DFT results

compound  case  functional  remark  infrared band strength per cell for out-of-plane polarisation [km/mol]
Q³ α-cristobalite SiO2(101) surface (4.9 SiOH nm⁻²)  band of the O-H stretch of weakly hydrogen-bonded OH bonded to Si (the higher in wavenumber of 2 such; 2 modes per cell) at the reacting site after the step Sn-O-H* + HfCl4 → Sn-O-HfCl3* + HCl (earlier: SnCl4 binds at O-H and loses Cl as HCl, then H2O replaces the grafted group's Cl with OH, releasing HCl (three times)), supercell cross-section 1.6 nm²  r2SCAN+rVV10  not checked against measurements; the product may have lower forms  27